DFT results

With hybrid DFT (HSE06), we obtain for V_O + Cl near the interface of a-HfO2 on a-SiO2 (1.2 Å deep in a-HfO2, measured from interface 1) (remark: one site in one model; shallow levels aren't counted; includes a wider rearrangement of the stack) a stable charge state at the VBM of amorphous HfO2 of 1 e and a stable charge state at the CBM of amorphous HfO2 of -1 e.